DFT results

| Formula | Space group | Case | Functional | Phonon-limited resistivity at 77 K from the Ziman formula (r2SCAN, including any spin-orbit correction) [uOhm cm] |
|---|---|---|---|---|
| Ta3B2 | P4/mbm, tetragonal | - | the Boltzmann equation for a metal (r2SCAN, scaled by Ziman's formula, with PBEsol's spin-orbit correction) | 1.04 |
| Sn4Pt2Ni | R-3m, rhombohedral | spin-orbit: if heavy | the Boltzmann equation for a metal (r2SCAN, scaled by Ziman's formula, with PBEsol's spin-orbit correction) | 2.14 |